Simulation summary

Calculations on a 2D sheet of WVTe$_4$ with BLYP yield a net magnetization of 0.09 μ_B/atom. Calculations on FeMn$_2$CSi [P4/mmm] with DFT-PBE yield a V/N of 10.4 Å^3/atom. With DFT-PBE, we obtain for Cu$_2$NF [P$\bar{4}$m2] (under biaxial strain of -1.6% in the (001) plane) a V/N of 11.9 Å^3/atom. With DFT-PBEsol, we obtain for TaVO$_4$ [I4$_1$md] a V/N of 10.9 Å^3/atom. Calculations on LiSr$_2$InSb$_2$ [Pmn2$_1$] with DFT-PBE yield a longest Li–X distance (X = first-shell neighbor) of 2.877 Å. Calculations on VHfSiN [R3m] (in the unit cell of TiHfSiN) with DFT-PBEsol yield an avg. NN distance r$_{NN}$ of 2.238 Å and a ⟨d$_{NN}$⟩ (V site, 3-fold coordination) of 2.032 Å. With DFT-PBE, we obtain for MgCd$_2$HgSe$_4$ [Pmm2] an electron effective mass of 0.06 m_0. With DFT-PBE, we obtain for ordered Ga$_{0.125}$Al$_{0.875}$N [P3m1] (pressurized to 3 GPa) a V/N of 10.6 Å^3/atom. With MACE-MPA-0 (machine-learned potential), we obtain for WTiC [Pna2$_1$] (biaxially strained by +1.5% in the (001) plane, cell otherwise fixed) an elastic strain energy of 11.14 meV/atom and a ⟨σ$_∥$⟩ (tension positive) of 9.010 GPa. Calculations on ordered Ta$_{1.5}$Nb$_{1.5}$Br$_8$ [Cm] with rSCAN (remark: doubtful: the gap is so narrow that the bands may be crossed or inverted) yield a calculated lowest direct bandgap of 0.077 eV. Calculations on Al$_5$Sb$_4$Bi [R3m] with DFT-HSE06 yield a calculated lowest direct bandgap of 1.590 eV. With GW (G₀W₀@PBE), we obtain for In$_2$GaAlO$_6$ [R3] a calculated VBM–CBM gap of 3.70 eV.